HISS run on BaAgCuSb2 (P4/nmm, no. 129), neutral Sb vacancy defect (Vac_Sb) (4-fold site), calculated in a cell of 30 atoms finished: density of states within about 0.4 eV of the Fermi level = 0.254 states/eV per atom